Computed values

Q: What does DD-RSH-CAM give for Ag_Zn in sphalerite zinc(II) selenide?
A: The d_min(Ag–Se), q = 0 is 2.54 Å, the distance of the Ag atom from the lattice site, charge 0 is 0.02 Å, the d_min(Ag–Se), q = -1 is 2.54 Å and the distance of the Ag atom from the lattice site, charge -1 is 0.06 Å.

Task: estimate the HSE06 result for Ag on W's site in free-standing monolayer 2H-WSe2 (remark: such sites, shapes and spins missed their lab check).
Answer: shortest Ag–Se bond length, charge state +1 2.59 Å, Bader net charge on silver in charge state +1 0.30 e, shortest Ag–Se bond length, charge state 0 2.64 Å, Bader net charge on silver in charge state 0 0.32 e, shortest Ag–Se bond length, charge state -1 2.58 Å and Bader net charge on silver in charge state -1 0.34 e